DFT results

* 6-cation-layer rutile (P42/mnm) TiO2(110) slab in vacuum, 2×1 in-plane supercell, bare slab, 2 Sm replacing Ti plus 1 O vacancy in a 38 Å² cell, dopants in the topmost cation layer: LDA on r2SCAN+rVV10 geometries (remark: the same calculation in r2SCAN+rVV10 missed its lab check; includes a lasting rearrangement of the host) energy of segregation from the centre of the film (negative if favourable) -0.540 eV per Sm
* a free-standing (100) film of 6 cation layers cut from polar orthorhombic (Pca21) HfO2, polar axis c, 1×2 cell, bare, doped with 2 Sm for Hf and 1 O vacancy per 51 Å² cell, dopants in the second cation layer: r2SCAN on r2SCAN+rVV10 geometries (remark: the same calculation in r2SCAN+rVV10 missed its lab check; the doped film is only metastable with the dopants in the middle; includes a rearrangement of a face with the dopants in the middle) energy of segregation from the centre of the film (negative if favourable) -0.163 eV per Sm